Computed values

wurtzite GaN [P6₃mc, #186], Ga-site Al next to a native N interstitial, charge state 0, C1 symmetry by r2SCAN → d(N–N) at the defect 1.367 Å, interatomic distance d_Al–N from the defect Al, averaged over 4 adjacent N atoms 1.884 Å, net μ_spin 1 μB
rhombohedral AlLaO₃ [R3̄c, #167], O-site N next to O-site N, charge state +2, C1 symmetry by HSE06 at r²SCAN's lattice → d(N–N) at the defect 1.270 Å
BN [F4̄3m, #216], native N interstitial, +1 charge state, point group D2d by HSE06 at r²SCAN's lattice → d(N–N) at the defect 1.236 Å
hafnium oxide (HfO₂) [Pca2₁, #29], O-site N next to O-site N, C1-symmetric defect at the 3-fold O site, q = +1 by PBEsol at r²SCAN's lattice → d(N–N) at the defect 1.370 Å